First-principles data

unsupported (101) nanosheet comprising 6 cationic layers of t-ZrO2 (P42/nmc), Miller indices based on a 3.6 × 3.6 × 5.2 Å unit cell, unpassivated, 2 Nd_Zr + 1 V_O per 45 Å² cell, Nd in the first subsurface cation layer | PBEsol on r²SCAN+rVV10 geometries (remark: not checked against measurements) | E_sol(Nd), hexagonal Nd2O3 consumed, monoclinic ZrO2 released: -0.556 eV per Nd | change in vacuum-level offset upon doping (face nearer the dopants minus far face): -1.11 eV